Rb₂CaV₂O₇ (P2₁/c) by r2SCAN meta-GGA => NN V–O separation 1.67 Å, NN Ca–O separation 2.32 Å, NN Rb–O separation 2.95 Å
NiVTe2 (Cmce) by r2SCAN+rVV10 => magnetization M 0.00 μB per atom
Sr3Ag2Au4 (C2/m) by r2SCAN meta-GGA => perceptual lightness L* 79, a* (CIELAB colour) -6, b* coordinate in CIELAB colour space 3, C*_ab 7
K3CeTb2S6 (C2/m) by HSE06 hybrid DFT (remark: 4f levels left out) => calculated band gap 2.91 eV